DFT results

According to HSE12s, BaTiAsPO8 [P3] (remark: doubtful: it includes the strain energy of another functional's geometry) has an energy of mixing from BaTiAs2O8 and BaTiP2O8 in the P-3 structure of 4.900 meV/atom.